First-principles data

K$_{2}$Mg$_{7}$Sn$_{2}$As$_{8}$ (001) surface (space group #115) by r2SCAN+rVV10 => surface energy 0.23 J m⁻²
ZnSeCl (space group #164) by r2SCAN+rVV10 => net magnetic moment μ 0.00 μB/atom